Computed values

Si(100)-(2×1):H, one H per surface dimer atom, reaction Si-H* + SiCl4 → Si-SiCl3* + HCl (ligand exchange on a hydrogen-ended surface), slab model with a 1.18 nm² lateral cell
functional: ωB97M-V//r2SCAN+rVV10
remark: not checked against measurements
E_a (relative to the adsorbed state): 2.19 eV
TS energy vs. separated reactants: 1.80 eV
reverse barrier from the adsorbed products: 1.57 eV
overall activation energy, largest rise from any state to a later one, with desorption included: 2.19 eV

α-cristobalite SiO2(101) slab terminated by 4.9 single Si–OH groups per nm² of surface, etch step (*NH)(*O)2SiF + HF(g) + NH3(g) → (*NH)(*O)SiF2 + *OH + NH3(g) (HF breaking the Si-O back bond, with NH3 as the proton's relay; NH in place of one of the site's O neighbours), simulation box with 1.63 nm² in-plane area
functional: RPBE//r2SCAN+rVV10
remark: r2SCAN+rVV10 missed its lab check on barriers; a barrierless path may exist; a lower adsorbed state, with the proton already passed, may exist; the saddle may be that of another motion
forward barrier from the adsorbed state: 1.26 eV